| compound | system | theory | remark | total electron-impact ionization cross section at 8 eV [Å²] | total electron-impact ionization cross section at 10 eV [Å²] | total electron-impact ionization cross section at 12 eV [Å²] | total electron-impact ionization cross section at 15 eV [Å²] | total electron-impact ionization cross section at 20 eV [Å²] | total electron-impact ionization cross section at 30 eV [Å²] |
|---|---|---|---|---|---|---|---|---|---|
| gaseous Ga(NH2)2 | name: diamidogallium | binary-encounter-Bethe (BEB) theory on G0W0 levels//ωB97X-D3(BJ) | not checked against measurements | 0.00748 | 0.285 | 0.963 | 2.02 | 3.89 | 6.41 |